Br bound to the Ti vacancy in Ti5Si3 (space group #193) (lowest in energy of the symmetry-distinct Ti sites, Br coordination: 5 Ti + 3 Si, incl. vacancy formation relative to elemental Ti, HBr reacting to give trapped Br and free H2) was studied in r2SCAN (remark: not checked against measurements), where its solution energy (without zero-point energy) equals 2.82 eV and its solution energy (with zero-point energy) equals 2.82 eV.
P21/c Hf0.5Zr0.5O2 with 3.12% of the cations replaced by Sr, charge-balanced by O vacancies at 1.56% site concentration (on a (111) polar-phase template at +2% epitaxial strain, in its own energetically favored orientation, one Zr16Hf15SrO63 quasirandom configuration) was studied in HSE06 on r2SCAN+rVV10 geometries (remark: not checked against measurements), where its highest filled level relative to the polar Pca21 film's (aligned at the anions) equals -0.08 eV and its lowest empty level relative to the polar Pca21 film's (aligned at the anions) equals -0.05 eV.
Within one-shot HSE06 on r2SCAN+rVV10 orbitals and geometries, a T-phase (P42/nmc) ZrO2 (001) film with 6 layers of metal ions and vacuum on both sides (Miller indices referred to a 3.6 × 3.6 × 5.2 Å cell, NH substituted for O, 2 per 26 Å² surface cell on each side) (remark: not checked against measurements; the bare film is only metastable) is found to have an energy change from the bare film (per O replaced by NH, taking up NH3 and giving off H2O, negative if favorable) of 1.080 eV.
Within r2SCAN+rVV10 with HSE06 band edges, the Co interstitial in GaSb (remark: a lower state may be missing; a further charge may be stable) is found to have a highest stable charge of 1 e and a lowest stable charge of 0.00 e.
Within r2SCAN + T-matrix and Boltzmann transport, substitutional Ga on the Zn site in ZnSe (charge +1, defect conc. 1E20 cm-3, w/o free-carrier scattering) (remark: this method missed its lab check on dopants that give free carriers; the defect's scattering is probably a little low) is found to have a lattice thermal conductivity at 200 K of 26.6 W/(m K), a lattice thermal conductivity at 400 K of 12.3 W/(m K) and a lattice thermal conductivity at 600 K of 7.66 W/(m K).
Within RPBE//r2SCAN+rVV10, the reaction O-H* + SnMe4 → O-SnMe3* + CH4 (first ligand exchange) on α-cristobalite SiO2(101) with a single-silanol surface concentration of 4.9 × 10¹⁴ cm⁻² (lateral cell size 1.63 nm²) (remark: r2SCAN+rVV10 missed its lab check on barriers) is found to have an activation barrier (from the adsorbed state) of 1.34 eV, a transition-state energy (relative to the separated reactants) of 1.60 eV, a reverse barrier (from the adsorbed products) of 2.15 eV and an overall barrier (largest rise from any state to a later one, desorption included) of 1.60 eV.
Within HISS, near-interface Ti_In in an a-HfO2/a-In3GaZn2O8 stack (site in the amorphous In3GaZn2O8 film, 0.9 Å off interface 2, CN = 6 (O)) (remark: one site in one model; shallow levels aren't counted) is found to have a stable charge across the gap of amorphous In3GaZn2O8 of 1 e.
The reaction La-O + NH3 → La-NH2 + H-O of one molecule with one La-O bond in La2O3 with an amorphous structure (at one 2.55 Å bond picked for a low transition state, with the attacked La bonded to 6 O, and the leaving O to 4 La at angles of 89°, 94° and 122° to the bond, in the product) was studied in r2SCAN+rVV10 (remark: a learned potential made the glass; other bonds change too; the attacked bond doesn't fully break), where its distance from the attacked La to the leaving O equals 2.60 Å, its distance from the attacked La to the molecule's N equals 2.96 Å, its distance from the molecule's N to the transferred H equals 1.76 Å and its distance from the leaving O to the transferred H equals 1.00 Å.